Computed values

Pd3InGa2 (space group P6/mmm)
functional: DFT-r2SCAN
density: 8.78 g/cm³
energy above competing phases: 64 meV/atom
cohesive energy: 3.95 eV/atom
states at Fermi level: 0.47 per eV per atom

CuBi3 (space group No. 166)
functional: r2SCAN+rVV10
density: 10.61 g/cm³
energy above competing phases: 179 meV/atom
cohesive energy: 2.76 eV/atom
states at Fermi level: 0.48 per eV per atom

Ti2Mo (space group No. 139)
functional: DFT-r2SCAN
density: 6.42 g/cm³
energy above competing phases: 47 meV/atom
cohesive energy: 5.04 eV/atom
states at Fermi level: 1.22 per eV per atom

ordered VW0.5Mo0.5 (space group No. 225)
functional: DFT-r2SCAN
density: 11.04 g/cm³
energy above competing phases: 10 meV/atom
cohesive energy: 5.84 eV/atom
states at Fermi level: 0.72 per eV per atom

AgCr(SO4)2 (space group No. 12)
functional: r2SCAN+rVV10
density: 4.04 g/cm³
energy above competing phases: -5 meV/atom
cohesive energy: 4.54 eV/atom

Li2Tb2Ni15 (space group R-3m)
functional: DFT-r2SCAN
density: 8.57 g/cm³
energy above competing phases: -5 meV/atom
states at Fermi level: 0.82 per eV per atom

Ni3Sn4 (space group No. 12)
functional: DFT-PBEsol
density: 8.84 g/cm³
energy above competing phases: -15 meV/atom
states at Fermi level: 0.40 per eV per atom
expt.: density 8.65 g/cm³ (298 K)

Ca5SiO4(PO4)2 (space group No. 19)
functional: DFT-r2SCAN
density: 3.07 g/cm³
energy above competing phases: -14 meV/atom
cohesive energy: 6.02 eV/atom
expt.: Ca5SiO4(PO4)2 (Pnma): density 3.01 g/cm³

CrB-type CaSi (space group No. 63)
functional: DFT-r2SCAN
density: 2.39 g/cm³
cohesive energy: 3.98 eV/atom
states at Fermi level: 0.368 per eV per atom
expt.: density 2.39 g/cm³ (orthorhombic, 298 K)

Pb5Bi3 (space group No. 38)
functional: r2SCAN+rVV10
density: 10.93 g/cm³
energy above competing phases: 26 meV/atom
cohesive energy: 2.87 eV/atom
states at Fermi level: 0.48 per eV per atom

ZrAuAl2 (space group P4/mmm)
functional: DFT-r2SCAN
density: 8.17 g/cm³
energy above competing phases: 33 meV/atom
cohesive energy: 4.68 eV/atom
states at Fermi level: 0.39 per eV per atom

SrMg2Bi2 (space group No. 164)
functional: r2SCAN+rVV10
density: 5.82 g/cm³
energy above competing phases: -105 meV/atom
cohesive energy: 2.89 eV/atom

Sc3AlO6 (space group No. 206)
functional: r2SCAN+rVV10
density: 3.89 g/cm³
energy above competing phases: 62 meV/atom
cohesive energy: 7.06 eV/atom

Sc3S4 (space group No. 139)
functional: r2SCAN+rVV10
density: 3.20 g/cm³
energy above competing phases: 45 meV/atom
cohesive energy: 5.76 eV/atom
states at Fermi level: 0.26 per eV per atom

MnCo2Ga4 (space group Immm)
functional: DFT-r2SCAN
density: 7.78 g/cm³
energy above competing phases: 115 meV/atom
cohesive energy: 3.54 eV/atom
states at Fermi level: 0.19 per eV per atom

layered perovskite Sr2MoO4 (space group I4/mmm)
functional: r2SCAN+rVV10
density: 5.66 g/cm³
energy above competing phases: -6 meV/atom
cohesive energy: 5.85 eV/atom
states at Fermi level: 0.14 per eV per atom

MnPt5Sn (space group P4/mmm)
functional: DFT-r2SCAN
density: 16.19 g/cm³
energy above competing phases: 34 meV/atom
cohesive energy: 5.44 eV/atom
states at Fermi level: 0.51 per eV per atom

Li2Pd2H (space group No. 123)
functional: r2SCAN+rVV10
density: 6.67 g/cm³
energy above competing phases: 34 meV/atom
cohesive energy: 3.26 eV/atom
states at Fermi level: 0.27 per eV per atom

CaCu4Al8 (space group No. 139)
functional: DFT-r2SCAN
density: 4.32 g/cm³
energy above competing phases: -2 meV/atom
cohesive energy: 3.86 eV/atom
states at Fermi level: 0.20 per eV per atom

NaPb2Se3 (space group Immm)
functional: r2SCAN+rVV10
density: 6.98 g/cm³
energy above competing phases: 32 meV/atom
cohesive energy: 3.32 eV/atom
states at Fermi level: 0.55 per eV per atom

Ca8La8Mn7Fe8RhO48 (space group No. 1)
functional: r2SCAN+U
density: 5.72 g/cm³
energy above competing phases: 6 meV/atom

Rb8Li8Mg7RuO16 (space group No. 8)
functional: DFT-r2SCAN
density: 3.72 g/cm³
energy above competing phases: 72 meV/atom
cohesive energy: 4.01 eV/atom

Ca4PtCu3 (space group No. 25)
functional: DFT-r2SCAN
density: 4.84 g/cm³
energy above competing phases: 23 meV/atom
cohesive energy: 3.57 eV/atom
states at Fermi level: 0.39 per eV per atom

Cu2AlBS4 (space group No. 82)
functional: DFT-r2SCAN
density: 3.77 g/cm³
energy above competing phases: 12 meV/atom
cohesive energy: 4.36 eV/atom